Computed values

- trigonal ZrSn2S6 [P-31m, trigonal]: HISS+SOC electron band mass 0.52 m_0
- monoclinic ordered Ba0.25Sr0.75CaSn [Pm, monoclinic]: DFT (PBEsol) (remark: doubtful: the gap is so narrow that the bands may be inverted) electron band mass 0.17 m_0
- tetragonal Ba2Sr2SO3 [I4/mmm, tetragonal]: SG4 electron band mass 0.47 m_0
- orthorhombic FrAgS [Cmcm, orthorhombic]: r2SCAN meta-GGA electron band mass 0.39 m_0
- cubic ordered Sn0.5Si0.5O2 [F-43m, cubic]: r2SCAN meta-GGA electron band mass 0.51 m_0
- FrAsH [C2/m]: r2SCAN meta-GGA electron band mass 0.34 m_0
- ZrPt2S6 [C2/m]: r2SCAN+D3(BJ) electron band mass 0.94 m_0
- Zn3Se2Te [Cc]: DFT-LDA electron band mass 0.07 m_0
- triclinic GaBiV2O8 [P-1, triclinic]: DFT (PBEsol) electron band mass 2.06 m_0
- monoclinic Ge3As2P [C2/m, monoclinic], two-dimensional crystal, layer count 1: HSE06+D3(BJ) electron band mass 0.25 m_0
- monoclinic CuI2Br [P2_1/m, monoclinic]: v2-sregTM electron band mass 1.81 m_0
- tetragonal MnGe4Se5 [I4, tetragonal]: optPBE-vdW (remark: doubtful: the gap is so narrow that the bands may be inverted) electron band mass 0.14 m_0